DFT results

TiSiO4 (space group Cmmm, No. 65) was studied in HSE06, where its calculated band gap equals 2.67 eV. Zr2CrWTa4C8 (space group P-1) (-1.5% biaxial strain in the (001) plane) was studied in HSE06, where its density of states within about 0.4 eV of the Fermi level equals 0.227 states/eV per atom, its spin polarisation near the Fermi level equals -7.73 %, its largest spin moment on one atom equals 2.517 μB, its energy relative to the unstrained cell equals 10.93 meV/atom and its mean in-plane stress, positive in tension equals -10.64 GPa. PtNi2Al3 (space group P4/mmm, No. 123) was studied in LAK (remark: doubtful: it includes the strain energy of another functional's geometry), where its energy of formation equals -0.72 eV per atom. Within HSE03, Ba2Ga3Al4Ge (space group P-4m2, No. 115) (+4.5% (001) biaxial strain) is found to have a calculated band gap of 0.00 eV. Within HSE06+D3, C18H8N4O2 (space group C2/m, No. 12) (at a pressure of 2 GPa) (remark: doubtful) is found to have a hole mass (harmonic mean over directions) of 1.653 m_e. Within vdW-DF-cx, In5N2Sb3 (space group Imm2, No. 44) is found to have a density of states within about 0.2 eV of the Fermi level of 0.271 states/eV per atom. CoPdFe (space group Imm2, No. 44) was studied in MACE-MPA-0 (machine-learned potential), where its shear modulus (Hill average) equals 45.27 GPa, its Young's modulus (Hill average) equals 124.0 GPa, its Poisson's ratio (Hill average) equals 0.369, its longitudinal speed of sound in a polycrystal equals 4.834 km/s, its transverse speed of sound in a polycrystal equals 2.202 km/s and its elastic Debye temperature equals 313.4 K. Au2Ag3 (space group R-3m, No. 166) was studied in PBEsol, where its calculated band gap equals 0.00 eV. CoAu3 (space group I4/mmm, No. 139) was studied in r²SCAN (remark: not the ground state), where its lowest optical phonon at the zone centre (negative if imaginary) equals 77.30 cm⁻¹. Within PET-OMat-S (machine-learned potential), NiTlSe (space group C2/m, No. 12) is found to have a volume of 23.2 Å³ per atom. Te7O6F30 (space group R-3, No. 148) was studied in r²SCAN (remark: doubtful: it includes the strain energy of another functional's geometry), where its energy of formation equals -1.95 eV per atom. ZrNiSi3 (space group Cmmm, No. 65) was studied in HISS+SOC, where its density of states within about 0.2 eV of the Fermi level equals 0.158 states/eV per atom. Cs2SnBrCl3I2 (space group Aem2, No. 39) was studied in GW (G₀W₀@HSE06), where its calculated band gap equals 3.49 eV. TiMn2 (space group Fd-3m, No. 227) (uudd state) was studied in SCAN+rVV10, where its density of states within about 0.2 eV of the Fermi level equals 0.750 states/eV per atom and its largest spin moment on one atom equals 1.718 μB. Within vdW-DF-cx, Ti4CoAu (space group P4/mmm, No. 123) is found to have a net moment of 0.06 μB per atom. Within PBEsol, La2TiZnAs2O2 (space group P-4m2, No. 115) (+0.75% strain applied along the [100] axis) is found to have a density of states within about 0.2 eV of the Fermi level of 0.533 states/eV per atom, an energy relative to the unstrained cell of 0.446 meV/atom and a uniaxial stress, positive in tension of 0.964 GPa.